Task: estimate the vdW-DF-C09 result for a 2D sheet of LiCrBr4 in P2/m (1-layer).
Answer: directionally averaged hole effective mass (harmonic mean) 0.907 m0 and largest on-site spin moment 3.049 Bohr magnetons

Q: What does DFT (PBEsol) give for ZnSnWO6 in P-31c (remark: doubtful)?
A: The directionally averaged hole effective mass (harmonic mean) is 2.955 m0.

Task: estimate the DFT (PBEsol) result for CaTlSbCl6 in P312.
Answer: directionally averaged hole effective mass (harmonic mean) 1.443 m0, VRH shear modulus G 5.60 GPa, E_VRH 15.06 GPa, C11 31.39 GPa and C12 20.14 GPa

Task: estimate the DFT (r2SCAN) result for ZnWN2 in P63/mmc.
Answer: directionally averaged hole effective mass (harmonic mean) 0.647 m0

Q: What does optB88-vdW give for CsRbAu2O2 in Immm (remark: doubtful)?
A: The directionally averaged hole effective mass (harmonic mean) is 4.133 m0.

Q: What does rev-vdW-DF2 give for a 2D sheet of Ga4Se3S in Cm (1-layer) (remark: doubtful)?
A: The directionally averaged hole effective mass (harmonic mean) is 3.010 m0.

Task: estimate the DFT (LDA) result for ZrSnS4 in C2/c.
Answer: directionally averaged hole effective mass (harmonic mean) 0.992 m0

Task: estimate the DFT (LDA) result for SrSbS2I in P21/m.
Answer: directionally averaged hole effective mass (harmonic mean) 0.749 m0

Q: What does DFT (PBEsol) give for Sb4O7 in P-1?
A: The directionally averaged hole effective mass (harmonic mean) is 1.574 m0 and the 50th-percentile optical transition energy is 6.001 eV.

Q: What does DFT (r2SCAN) give for Ga6AlInAs7Sb in Cm?
A: The directionally averaged hole effective mass (harmonic mean) is 0.137 m0 and the energy relative to the composition-weighted average of Ga6Al2As7Sb and Ga6In2As7Sb in their Cm forms is 2.316 meV/atom.

Q: What does DFT (r2SCAN) give for Rb2BaSn2Se4 in C2/m (remark: doubtful)?
A: The directionally averaged hole effective mass (harmonic mean) is 0.683 m0.

Q: What does DFT (PBEsol) give for Y3Sc2InN6 in C2/m?
A: The directionally averaged hole effective mass (harmonic mean) is 0.451 m0, the VRH shear modulus G is 118.5 GPa, the E_VRH is 291.3 GPa, the Poisson's ratio νH in the Hill approximation is 0.230 and the longitudinal wave speed cL in a polycrystal is 7.566 km s⁻¹.

Q: What does DFT (r2SCAN) give for PbCd2SeTe2 in Cm?
A: The directionally averaged hole effective mass (harmonic mean) is 0.669 m0.

Q: What does OFR2 give for InGa4P5 in I-4m2?
A: The directionally averaged hole effective mass (harmonic mean) is 0.217 m0.

Task: estimate the LDA+U result for a 2D sheet of Sn2NiF6 in P-3 (2L).
Answer: directionally averaged hole effective mass (harmonic mean) 7.468 m0 and largest on-site spin moment 1.758 Bohr magnetons

Q: What does vdW-DF-C09 give for Ba3SrTaNbO9 in P3m1 (remark: doubtful)?
A: The directionally averaged hole effective mass (harmonic mean) is 1.732 m0.

Task: estimate the DFT (r2SCAN) result for TlAsSe3 in P21.
Answer: directionally averaged hole effective mass (harmonic mean) 0.634 m0

Task: estimate the rVV10 result for a 2D sheet of WMoTe4 in Cmm2 (2L) (remark: doubtful).
Answer: directionally averaged hole effective mass (harmonic mean) 0.546 m0

Task: estimate the HISS result for AgAl3AsPTe2 in I212121.
Answer: directionally averaged hole effective mass (harmonic mean) 0.625 m0

Q: What does DFT (r2SCAN) give for MgLi2SiS4 in I-42m?
A: The directionally averaged hole effective mass (harmonic mean) is 1.502 m0, the VRH shear modulus G is 21.26 GPa, the E_VRH is 55.34 GPa, the C11 is 71.14 GPa, the C12 is 44.91 GPa and the C13 is 34.36 GPa.

Q: What does rVV10 give for 4H-silver iodide in P63mc?
A: The directionally averaged hole effective mass (harmonic mean) is 0.533 m0.

Q: What does DFT (PBEsol) give for K2ScSbTe4 in P2/m (remark: doubtful)?
A: The directionally averaged hole effective mass (harmonic mean) is 0.531 m0.

Q: What does DFT (r2SCAN) give for In2Al2BAs2P3 in Cm (remark: doubtful)?
A: The directionally averaged hole effective mass (harmonic mean) is 0.362 m0.

Task: estimate the HISS result for cubic LAO in Pm-3m.
Answer: directionally averaged hole effective mass (harmonic mean) 0.832 m0

Q: What does BEEF-vdW give for zinc silicate (Zn2SiO4) in I-42m?
A: The directionally averaged hole effective mass (harmonic mean) is 2.015 m0, the VRH shear modulus G is 37.55 GPa, the E_VRH is 100.1 GPa, the C11 is 132.6 GPa and the C12 is 76.49 GPa.

Q: What does SCAN+rVV10 give for Sr2CaBN3 in P4/mmm (remark: doubtful)?
A: The directionally averaged hole effective mass (harmonic mean) is 0.659 m0.

Q: What does rVV10 give for WSTe in Imm2?
A: The directionally averaged hole effective mass (harmonic mean) is 1.184 m0.

Task: estimate the MS-B86bl result for AlGaTeSe4 in I-4.
Answer: directionally averaged hole effective mass (harmonic mean) 1.156 m0 and energy relative to the composition-weighted average of Al2TeSe4 and Ga2TeSe4 in their I4/m forms 1.020 meV/atom

Q: What does hybrid DFT (HSE06) give for SrS2O in Aea2?
A: The directionally averaged hole effective mass (harmonic mean) is 1.002 m0.

Q: What does rSCAN give for Na2SnGeF4Br2 in Pm (remark: doubtful)?
A: The directionally averaged hole effective mass (harmonic mean) is 1.668 m0.

Task: estimate the rSCAN result for magnesium tantalate (MgTa2O6) in C2/m (remark: doubtful).
Answer: directionally averaged hole effective mass (harmonic mean) 2.811 m0

Task: estimate the rVV10 result for a 2D sheet of Sb2SSeI2 in Pm (2L).
Answer: directionally averaged hole effective mass (harmonic mean) 1.154 m0